First-principles data

According to harmonic transition-state theory on r2SCAN+rVV10//rev-vdW-DF2, the reaction NH3* + O* → NH2* + OH* on Si-terminated Mo5Si3(110) (remark: the same calculation in rev-vdW-DF2 missed its lab check on barriers; the barrier may be too low, as DFT didn't follow the whole path) has a log10 of the forward rate constant in s⁻¹ (200 °C, per site at unit coverages) of 3.3, a log10 of the forward rate constant in s⁻¹ (300 °C, per site at unit coverages) of 4.8, a log10 of the forward rate constant in s⁻¹ (400 °C, per site at unit coverages) of 5.8 and a log10 of the backward rate constant in s⁻¹ (300 °C, per site at unit coverages) of 4.3.
According to harmonic transition-state theory on RPBE//rev-vdW-DF2, the reaction Ir(EtCp)(chd)* → Ir(cyclo[CH2CHCHCHCHCH])(EtCp)* + H* on Ir(100) (chd: 1,3-cyclohexadiene) (remark: an adsorbed state has a lower form, perhaps behind a barrier) has a log10 of the forward rate constant in s⁻¹ (200 °C) of 6.3, a log10 of the forward rate constant in s⁻¹ (300 °C) of 7.4 and a log10 of the forward rate constant in s⁻¹ (400 °C) of 8.2.
According to harmonic transition-state theory on optB88-vdW//rev-vdW-DF2, the reaction Al(dmap)(CH3)2* → Al(dmap)(CH3)* + CH3* on Al-terminated NiAl(100) (dmap: 1-dimethylamino-2-propoxide) (remark: the same calculation in rev-vdW-DF2 missed its lab check on barriers; no saddle, as the path falls straight to the products) has a log10 of the forward rate constant in s⁻¹ (200 °C) of 12.7, a log10 of the forward rate constant in s⁻¹ (300 °C) of 12.7, a log10 of the forward rate constant in s⁻¹ (400 °C) of 12.7, a log10 of the backward rate constant in s⁻¹ (300 °C, per site at unit coverages) of 7.1 and a log10 of the reaction probability per collision from the gas (300 °C) of 0.0.
At the harmonic transition-state theory on optB88-vdW//rev-vdW-DF2 level, the reaction MoCl₄* + H* -> MoCl₃* + HCl* on silicon-terminated Mo₃Si(110) precovered with 14.8 H/nm² (1.35 nm² cell) (remark: the same calculation in rev-vdW-DF2 missed its lab check on clean surfaces' barriers; an adsorbed state may be short-lived; the layer rearranges into a higher form than its reference, and a lower one may exist; the barrier may be too low, as DFT didn't follow the whole path; only an estimate, as no saddle converged; may be too fast, as any rise to the separated fragments isn't counted) shows a log10 of the forward rate constant in s⁻¹ (200 °C, per site at unit coverages) of -15.0, a log10 of the forward rate constant in s⁻¹ (300 °C, per site at unit coverages) of -10.0 and a log10 of the forward rate constant in s⁻¹ (400 °C, per site at unit coverages) of -6.5.
According to harmonic transition-state theory on optB88-vdW//rev-vdW-DF2, the reaction Ni(CH2CHCH2)(Cp)* → Ni(CH2CCH2)(Cp)* + H* on Si-terminated NiSi2(111) precovered with 5.2 CH2CHCH2 per nm² (1.15 nm² cell) (remark: the same calculation in rev-vdW-DF2 missed its lab check on clean surfaces' barriers; the surface itself rearranges; the layer rearranges into a lower form than its reference; the layer has a lower arrangement that the search missed; counts from the reactant's rearranged layer; the top may be too high, as its layer is in a higher form than the reactant's; the search may have missed a lower arrangement of the layer; may be too fast, as any rise to the separated fragments isn't counted) has a log10 of the forward rate constant in s⁻¹ (200 °C) of -14.6, a log10 of the forward rate constant in s⁻¹ (300 °C) of -10.1 and a log10 of the forward rate constant in s⁻¹ (400 °C) of -6.9.
At the harmonic transition-state theory on r2SCAN+rVV10//rev-vdW-DF2 level, the reaction N₂H₄* → NH₂NH* + H* on Ru(0001) precovered with 1.3 DMBD per nm² (1.59 nm² cell, dmbd: 2,3-dimethylbutadiene) (remark: the same calculation in rev-vdW-DF2 missed its lab check on clean surfaces' barriers) shows a log10 of the forward rate constant in s⁻¹ (200 °C) of 5.7, a log10 of the forward rate constant in s⁻¹ (300 °C) of 7.0, a log10 of the forward rate constant in s⁻¹ (400 °C) of 8.0 and a log10 of the backward rate constant in s⁻¹ (300 °C, per site at unit coverages) of -0.4.
According to harmonic transition-state theory on r2SCAN+rVV10//rev-vdW-DF2, the reaction NbCp2* → Nb(cyclo[CCHCHCHCH])(Cp)* + H* on Si-terminated NbSi2(10-12) (remark: the same calculation in rev-vdW-DF2 missed its lab check on barriers; an adsorbate's ring lies on the surface, and has nearly left its metal) has a log10 of the forward rate constant in s⁻¹ (200 °C) of 10.0, a log10 of the forward rate constant in s⁻¹ (300 °C) of 10.6 and a log10 of the forward rate constant in s⁻¹ (400 °C) of 11.1.
According to harmonic transition-state theory on rev-vdW-DF2, the reaction AlCpI2* → AlI2* + (Cp)* on Al-terminated D023-ZrAl3(110) (remark: this method missed its lab check on barriers) has a log10 of the forward rate constant in s⁻¹ (200 °C) of 8.5, a log10 of the forward rate constant in s⁻¹ (300 °C) of 9.2, a log10 of the forward rate constant in s⁻¹ (400 °C) of 9.7, a log10 of the backward rate constant in s⁻¹ (300 °C, per site at unit coverages) of 7.8 and a log10 of the reaction probability per collision from the gas (300 °C) of 0.0.
According to harmonic transition-state theory on rev-vdW-DF2, the bond scission (CH₃)₂NNH₂(a) → CH₃N(CH₂)NH₂(a) + H(a) on Mo(110) with an ethylbenzene adlayer of 1.7 molecules/nm² (1.75 nm² cell, PhEt: ethylbenzene) (remark: this method missed its lab check on clean surfaces' barriers; the search may have missed a lower arrangement of the layer; may be too fast, as any rise to the separated fragments isn't counted) has a log10 of the forward rate constant in s⁻¹ (200 °C) of 10.5, a log10 of the forward rate constant in s⁻¹ (300 °C) of 10.9 and a log10 of the forward rate constant in s⁻¹ (400 °C) of 11.2.
At the harmonic transition-state theory on optB88-vdW//rev-vdW-DF2 level, *CHCHO + *O → *CHCO + *OH on Rh(100) (remark: the same calculation in rev-vdW-DF2 missed its lab check on barriers) shows a log10 of the forward rate constant in s⁻¹ (200 °C, per site at unit coverages) of -2.8, a log10 of the forward rate constant in s⁻¹ (300 °C, per site at unit coverages) of -0.1, a log10 of the forward rate constant in s⁻¹ (400 °C, per site at unit coverages) of 1.9 and a log10 of the backward rate constant in s⁻¹ (300 °C, per site at unit coverages) of -2.3.
According to harmonic transition-state theory on optB88-vdW//rev-vdW-DF2, the reaction Si3H8* → SiH3SiHSiH3* + H* on Ni/Si-terminated NiSi(111) precovered with 6.9 Cl per nm² (1.16 nm² cell) (remark: the same calculation in rev-vdW-DF2 missed its lab check on clean surfaces' barriers; an adsorbed state may be short-lived; no saddle was found on the path) has a log10 of the forward rate constant in s⁻¹ (200 °C) of 2.2, a log10 of the forward rate constant in s⁻¹ (300 °C) of 4.0 and a log10 of the forward rate constant in s⁻¹ (400 °C) of 5.2.
At the harmonic transition-state theory on rev-vdW-DF2 level, the reaction TiCpCl3* + SiH3* → TiCpCl2* + SiH3Cl* on Si-terminated C49-TiSi2(021) (axes a < c < b) (remark: this method missed its lab check on barriers; an adsorbed state has a lower form, perhaps behind a barrier; a lower minimum lies just before the saddle; only an estimate, as no saddle converged) shows a log10 of the forward rate constant in s⁻¹ (200 °C, per site at unit coverages) of -0.7, a log10 of the forward rate constant in s⁻¹ (300 °C, per site at unit coverages) of 1.7 and a log10 of the forward rate constant in s⁻¹ (400 °C, per site at unit coverages) of 3.4.